Task: estimate the DFT-PBEsol result for YCsTe₂ [R3m] (remark: doubtful).
Answer: harmonic mean of the directional hole effective masses 0.380 m0

Q: What does DFT-HSE06 give for LaInAl2N4 [I-4] (on the lattice of YInAl2N4)?
A: The theoretical E_gap is 2.37 eV.

Task: estimate the HSE06+D3(BJ) result for TiNBr [R-3m] (-1% uniaxial strain along [11-20]).
Answer: minimum optical phonon frequency ω_min at the Γ point (imaginary modes negative) 88.42 cm^-1

Task: estimate the PET-OMAD-S (machine-learned potential) result for CoCs₂S₂F [P3̄m1] (+2.25% strain along [0001], no Poisson relaxation).
Answer: strain-induced change in total energy 3.441 meV per atom and longitudinal stress in uniaxial tension (+) or compression (−) 2.310 GPa

Task: estimate the DFT-r2SCAN result for InGa3Al2As6 [P3m1].
Answer: cell volume per atom 23.7 Å³/atom

Task: estimate the DFT-r2SCAN result for BiTlAuAgCl₆ [R3] (remark: doubtful: the cell and its end members may not have kept one structure).
Answer: energy of mixing ΔE_mix (reference states: Ag₂TlBiCl₆ and Au₂TlBiCl₆, both in space group R3) 6.759 meV per atom

Task: estimate the DFT-HSE06 result for Mg₂Ca₂Sr₂Sb₃As [Cm].
Answer: E_f -1.10 eV/atom

Q: What does PET-OMat-S (machine-learned potential) give for CuZrGe [P6₃/mmc]?
A: The elastic constant C44 is 90.91 GPa, the ν_H is 0.267, the polycrystalline longitudinal sound velocity is 5.339 km s⁻¹, the transverse wave speed c_T in a polycrystalline solid is 3.009 km s⁻¹ and the Debye temperature from elastic constants is 390.0 K.